DFT results

An O atom (bonded to 2 Ga and 2 Zn; 3.73 Å from the defect) at an O vacancy holding one H (charge +1; as H on metal; the missing O was bonded to 1 Ga and 3 Zn; nearest metals Zn at 1.9 Å, Ga at 2.0 Å, Zn at 2.0 Å, Zn at 2.4 Å and Zn at 3.1 Å) in amorphous GaZnO_x (Ga/Zn = 1/5) was studied in r²SCAN (remark: not checked against measurements; a learned potential made the glass; without the cell's charged background, about 0.2 eV higher per unit of positive charge; with the core hole its sign may differ), where its initial-state O 1s core-level shift (CLS) from the mean O binding energy in the defect-free film equals 0.80 eV and its defect-induced initial-state shift in the O 1s binding energy of the same atom equals 0.04 eV. Within ωB97X-D3(BJ), an intermediate of the gas-phase ligand exchange Ti(CH3)Cl3 + Al(C2H5)3 → Ti(C2H5)Cl3 + Al(C2H5)2(CH3) (singlet, with both the old and the new bonds) is found to have an entropy relative to the separated reactants at 298 K and 1 bar of -217.7 J/(mol K), a Ti–Al distance for the extra bond between the two reactants of 2.49 Å, a Mayer bond order of the additional Ti–Al bond between the two reactants of 0.34, a Ti–C distance for the extra bond between the two reactants of 2.44 Å, a Mayer bond order of the additional Ti–C bond between the two reactants of 0.50 and a Σq_Hirshfeld (atoms of reactant 1) of -0.18 e. Within r²SCAN-D4//ωB97X-D3(BJ), the gas-phase dissociation Pt(CO)3(NMe3) → Pt(CO)3 + NMe3 (remark: not checked against measurements) is found to have an energy required to break the bond at T = 0 K of 0.52 eV. Within r²SCAN+rVV10//rev-vdW-DF2, cyclopentadiene dehydrogenation (CpH* → (Cp)* + H*) on Rh(100) (remark: the same calculation in rev-vdW-DF2 missed its lab check) is found to have a reaction barrier measured from the adsorbed reactant of 0.17 eV and an E_a,app (from the gas-phase reactant) of -2.87 eV. Within HSE06 (relaxed in HSE06) + transition-state theory with r²SCAN prefactors, interstitial hydrogen in amorphous indium tin oxide (In:Sn = 5:1) (sample #6, 155 atoms) (remark: a learned potential made the glass; the activation energy is too high, to judge by measurements on In-Ga-Zn oxides) is found to have a log10 of the defect diffusion coefficient in cm²/s for charge state +1 at 100 °C of -16.9, a log10 of the defect diffusion coefficient in cm²/s for charge state +1 at 200 °C of -13.6, a log10 of the defect diffusion coefficient in cm²/s for charge state +1 at 300 °C of -11.4 and a log10 of the defect diffusion coefficient in cm²/s for charge state +1 at 400 °C of -9.9. Within r²SCAN+rVV10, wurtzite GaN co-doped with Ca (16.7% of cation sites) and Si (16.7% of cation sites) ((0001) film with ε_xx = ε_yy = -2% in the film plane, one Ga₃₂Ca₈Si₈N₄₈ SQS supercell, all dipoles reversed together via the layered hexagonal structure) is found to have a volume per cation at the transition state of 24.97 Å^3, a transition-state c/a ratio of 1.812 and a theoretical E_g (at the transition state) of 1.03 eV. the reaction SiHCl3* → SiHCl2* + Cl* on Si-terminated C54-TiSi2(111) precovered with 5.9 I per nm² (1.36 nm² cell) was studied in rev-vdW-DF2 (remark: this method missed its lab check on clean surfaces' barriers; the layer has a lower arrangement that the search missed; the surface itself rearranges; only an estimate, as no saddle converged; it binds differently on the clean surface), where its transition-state energy relative to that on the clean surface, both referenced to the gas phase equals 1.10 eV. Within PBEsol on HSE06 geometries, the selenium-fluorine pair (Se_Si–Fᵢ) in diamond cubic Si in Fd3̄m, #227 (q = 0, S = 1/2, approximate Cs symmetry) (remark: probably depends on the cell's size; sensitive to the k-mesh) is found to have a sum of F atomic spin populations of 0.01 electrons, a sum of Se atomic spin populations of 0.03 electrons and a sum of Si atomic spin populations of 0.95 electrons. Within r²SCAN ΔSCF on r²SCAN+rVV10 geometries, a B atom (in BCl2; bonded to 2 Cl, and to Ge of the surface) of reacted BCl3 (split into BCl2 (on Ge) and Cl (on Si)) on adsorbate-free (100) surface of Si₀.₅Ge₀.₅ with p(2×2)-ordered tilted dimers (coverage 0.82 × 10¹⁴ cm⁻²) (remark: not checked against measurements; one random arrangement of the alloy; other products may be lower) is found to have a B 1s BE shift, initial-state part (reference: B bonded to 3 Cl in gas-phase BCl₃) of -0.86 eV. Within r²SCAN+rVV10 on rev-vdW-DF2 geometries, an ordered monolayer of the sulfonic acid C6H6O3S (R-SO3H → RSO3* + ½ H2, R = phenyl) on pristine Ni(111) (grafting density 3.21 molecules/nm², 1 per simulation cell) (remark: not checked against measurements; uncertain by about 0.2 μB) is found to have a spin moment change Δm_s of the FM slab on coating of 0.2 μB per molecule. Within r²SCAN, an O atom (bonded to 1 In, 1 Ga and 2 Zn; 3.93 Å from the defect) at interstitial H (charge +1; as a hydroxyl; nearest metals Zn at 2.5 Å, Zn at 2.5 Å, Zn at 2.6 Å, In at 2.7 Å and In at 3.2 Å) in amorphous In-Ga-Zn oxide (In:Ga:Zn = 2:1:3) (remark: not checked against measurements; a learned potential made the glass; includes a lasting rearrangement of the glass; without the cell's charged background, about 0.2 eV higher per unit of positive charge; with the core hole its sign may differ) is found to have an initial-state O 1s core-level shift (CLS) from the mean O binding energy in the defect-free film of 0.60 eV and a defect-induced initial-state shift in the O 1s binding energy of the same atom of 0.03 eV. the aqueous cleavage of the Si-O bond of Si(CH=CH2)(CH3)2-OSiH3 (a cluster model of a silylated oxide or low-k film) by F⁻ (3 added explicit waters, c(etchant) = 1 mol/L, along the associative path) was studied in ωB97M-V/C-PCM//B3LYP-D4 (remark: this method missed its lab check), where its maximum Gibbs energy rise from the reactants or any minimum to a later transition state at 25 °C equals 83.6 kJ mol⁻¹ and its log₁₀(k_TST/s⁻¹) per bond (25 °C, [etchant] = 1 M) equals -1.9. the surface reaction NH₃* + I* ⟶ NH₂* + HI* on the Si/Ti-terminated Ti₅Si₃(0001) slab was studied in RPBE//rev-vdW-DF2 (remark: the program warned about an electronic state; the saddle has no imaginary mode on a rigid slab; the barrier may be too low, as DFT didn't follow the whole path; a much lower path may exist), where its barrier height from the separately adsorbed reactants equals 2.44 eV. Within r²SCAN ΔSCF on HSE06 geometries, an O atom (bonded to 2 Si at 1.59 to 1.70 Å with an angle of 161°; 2.4 Å from the defect's centre; 0.4 Å into the Si0.75Ge0.25 from the interface) at a Ge vacancy (charge 0; 2.1 Å into the Si0.75Ge0.25 from the interface) in a stack of SiO₂ on the (001) surface of Si₀.₇₅Ge₀.₂₅ constrained in plane to the silicon lattice (remark: atoms' shifts narrowly missed their lab check; one small model of the interface; the alloy is an ordered stand-in; includes this model's interface dipole) is found to have an oxygen 1s binding energy minus its average over the interior of the amorphous SiO₂ lacking the defect of -1.78 eV. Within HSE06 on r²SCAN geometries, Si-substituted BAs (F-43m, B-site dopant fraction 6.25%, dopant concentration 2.3×10²¹ cm⁻³) (neutral dopants on a regular lattice, r2SCAN cell of the dopant-free crystal, SOC off) (remark: not checked against measurements) is found to have a Fermi energy referenced to the CBM (RBA, dopant-free host, same electron density) of 0.450 eV and a density of states at E_F with the host bands unperturbed and E_F shifted to give the same electron concentration of 9.2e+21 per eV per cm³. Within GGA-PBEsol, a kink in the [11̄1]-oriented step on the (110) surface of RuAl in Pm3̄m, #221 (non-reconstructed vicinal (10 7 2̄), kinks 12.0 Å apart, terraces 8.9 Å wide, Al-rich kink (ΔN_Al = +0.5 vs. crystal plus terraces)) is found to have an additional missing neighbours per kink compared with the unkinked step (within 3.09 Å) of 0.67. the gas-phase ligand exchange Rh(C2H4)2(acac) + SiH2Cl2 → Rh(C2H4)2Cl + SiH2ClOC(CH3)(CHC(CH3)(O)) (acac: acetylacetonate) was studied in ωB97X-D3(BJ), where its Rh–O bond distance (reacting bond, first reactant) equals 2.05 Å, its Mayer bond index for the Rh-O bond that reacts in the first reactant equals 0.72, its atomic charge of Rh in the first reactant from Hirshfeld population analysis equals 0.36 e, its separation between the Si and Cl atoms of the second reactant's reacting bond equals 2.04 Å, its Si–Cl Mayer bond order in the second reactant (reacting bond) equals 1.18 and its Si Hirshfeld charge (reactant 2) equals 0.35 e. The etch step (*O)SiF3 + NF3(g) → *ONF2 + SiF4(g) (NF3 breaking the last Si-O back bond; once the site has reacted with 1 HF) on amorphous SiO2 with 4.1 F per nm² (at the Si that starts bonded to F at 1.56, F at 1.57, F at 1.57 and O at 1.61 Å, whose 1.61 Å bond breaks, 1.45 nm² cell) was studied in transition-state theory on r²SCAN+rVV10 (remark: this method missed its lab check on barriers; a lower path may exist; one patch of a glass that a learned potential made; one site of one small amorphous model; the surface is metastable, as it has a lower form), where its log₁₀ of the barrier-crossing rate (s⁻¹ per free site) from the gas phase at 25 °C and 1 Torr equals -27.2, its log₁₀ of the barrier-crossing rate (s⁻¹ per free site) from the gas phase at 250 °C and 1 Torr equals -14.8, its log₁₀ of the barrier-crossing rate (s⁻¹ per free site) from the gas phase at 600 °C and 1 Torr equals -8.1, its log10 of the rate constant in s⁻¹ for reaction from the adsorbed state at 25 °C equals -19.8 and its log10 of the rate constant in s⁻¹ for reaction from the adsorbed state at 250 °C equals -6.5. Within HSE, F on O's site next to La on Zr's site in HfZrO4 in Pc (an ordered alloy, in its lowest form at each charge) (remark: not checked against measurements) is found to have a formation energy relative to the unstrained crystal at -1.5% hydrostatic volume strain, defect charge 0 of 273 meV, a formation energy relative to the unstrained crystal at +1.5% hydrostatic volume strain, defect charge 0 of -266 meV, a strain-induced shift in formation energy under -2% in-plane biaxial strain on (001), charge state q = 0 of 493 meV, a strain-induced shift in formation energy under +2% in-plane biaxial strain on (001), charge state q = 0 of -465 meV, a change in defect formation energy at -1% strain under uniaxial stress along [100], charge state 0 of 74 meV and a change in defect formation energy at +1% strain under uniaxial stress along [100], charge state 0 of -72 meV. Within r²SCAN, a Ga atom (bonded to 4 O; 3.64 Å from the defect) at an O vacancy (charge 0; the missing O was bonded to 2 In, 1 Ga and 1 Zn; nearest metals In at 1.8 Å, Zn at 1.9 Å, In at 2.3 Å, Zn at 3.2 Å and Ga at 3.2 Å) in amorphous In-Ga-Zn-O (In:Ga:Zn = 1:3:2) (remark: not checked against measurements; a learned potential made the glass; includes a lasting rearrangement of the glass; with the core hole its sign may differ) is found to have an initial-state Ga 1s core-level shift (CLS) from the mean Ga binding energy in the defect-free film of -0.03 eV and a defect-induced initial-state shift in the Ga 1s binding energy of the same atom of -0.04 eV. Within TASK, interstitial O near the interface of amorphous SiO2 on amorphous InGaZnO4 (4.7 Å into the amorphous InGaZnO4 from interface 1, bonded to 1 In + 1 O + 1 Zn at charge +2, bonded to 1 Ga + 1 In + 1 Zn at charge -2) (remark: one site in one model; a metastable level in HSE06; not converged with the cell's size; the same calculation in HSE06 missed its lab check) is found to have a defect level (0/-1) above E_V of a-InGaZnO₄ of 1.38 eV. Within rev-vdW-DF2, HCHO* dissociation to HCO* + H* on F/Ru(0001) with 11.8 F atoms/nm² (lateral cell area: 1.02 nm²) (remark: this method missed its lab check on clean surfaces' barriers; the barrier may be far too high, as the path may not begin at the reactant's lowest pose) is found to have a reaction barrier measured from the adsorbed reactant of 1.10 eV, a reverse activation energy relative to the separately adsorbed products of 0.26 eV and a transition-state energy relative to that on the clean surface, both referenced to the gas phase of 1.17 eV. Within optB88-vdW//rev-vdW-DF2, the reaction MoO2(acac)2(g) + 6 SiH(CH3)3(g) → Mo(s) + 5 Si(CH3)3(OH)(g) + 3 CHCCCH(g) + SiO(g) + 7 H2(g) + CH4(g) (acac: acetylacetonate) (remark: this method missed its lab check, putting depositions too far uphill) is found to have an E_elec(products) − E_elec(reactants) of 12.62 eV, a free energy of reaction, ΔG_r, at 200 °C and a partial pressure of 1 bar for each gas of 4.33 eV, a free energy of reaction, ΔG_r, at 300 °C and a partial pressure of 1 bar for each gas of 2.88 eV and a free energy of reaction, ΔG_r, at 400 °C and a partial pressure of 1 bar for each gas of 1.39 eV. the aqueous cleavage of the Si-N bond of Si(CH3)(OH)2-NHSiH3 (a cluster model of SiCN) by H2F3⁻ (3 further explicit waters, etchant at 1 mol/L, associative path) was studied in r²SCAN-D4/SMD//B3LYP-D4 (remark: this method missed its lab check; ωB97M-V's Si-N barriers are far below those from measured etch rates), where its maximum Gibbs energy rise from the reactants or any minimum to a later transition state at 25 °C equals 49.9 kJ mol⁻¹ and its log₁₀(k_TST/s⁻¹) per bond (25 °C, [etchant] = 1 M) equals 4.0.